| Compound | System | Theory | Remark | Result |
|---|---|---|---|---|
| O vacancy with extra NH, near the a-Al₂O₃/a-InGaZnO₄ interface | d_int = 0.4 Å (in a-Al₂O₃, from interface #2) | HSE06 | one site in one model; includes a wider rearrangement of the stack; a lower state of another sort isn't counted; an unsure charge correction; a lower structure may be missing; the passivant doesn't stay bonded at the defect; not checked against measurements | binding energy relative to an isolated NH radical (positive if bound) with the Fermi level at the valence band maximum of amorphous InGaZnO₄ 9.22 eV; BE vs. free NH radical (mid-gap E_F in a-InGaZnO₄, positive = bound) 4.23 eV |
| an O vacancy with added NH near the interface of SiO2 on relaxed Si0.25Ge0.75(001) | 0.0 Å into the amorphous SiO2 from interface 1 | r2SCAN | one site in one model; the passivant doesn't stay bonded at the defect; its rebonding leaves an atom further out short of a bond; not checked against measurements | E_B vs. free NH radical, positive if bound, constant charge -1 5.81 eV; E_B vs. free NH radical, positive if bound, constant charge -2 6.44 eV |
| O vacancy with added NH near the interface of SiO2 on the polar faces of 4H-SiC | depth 0.7 Å from interface 2 into amorphous SiO₂, 4H-SiC C face (000-1) | HISS | one site in one model; the defect moves or rebonds away from this site; its rebonding leaves an atom further out short of a bond; not checked against measurements | E_B vs. free NH radical, positive if bound, constant charge -2 4.87 eV |
| O vacancy with extra NH, near the a-HfO₂/a-In₂O₃ interface | d_int = 0.6 Å (in a-In₂O₃, from interface #1) | r2SCAN | one site in one model; a lower state of another sort isn't counted; a lower structure may be missing; the passivant doesn't stay bonded at the defect; the defect moves or rebonds away from this site; includes a wider rearrangement of the stack; not checked against measurements | BE vs. free NH radical (mid-gap E_F in a-In₂O₃, positive = bound) 3.03 eV |
| V_O–NH complex near the a-SiO₂/β-Ga₂O₃(-201) interface | site 1.0 Å deep in the β-Ga₂O₃ layer from interface 1 | HISS | one site in one model; not checked against measurements | E_B vs. free NH radical, positive if bound, constant charge 0 5.79 eV; binding energy (positive if bound) relative to a free NH radical (Fermi level at mid-gap of β-Ga2O3) 4.89 eV; binding energy (positive if bound) relative to a free NH radical (Fermi level at the CBM of β-Ga2O3) 5.79 eV |